At the PBE0-D3(BJ)//ωB97X-D3(BJ) level, the Br⁻ + CrO2Br⁺ ion-pair channel of gas-phase CrO2Br2 under electron impact (remark: not checked against measurements; a ground state's spin is unsure) shows a thermodynamic energy threshold E_thr at 0 K of 9.60 eV.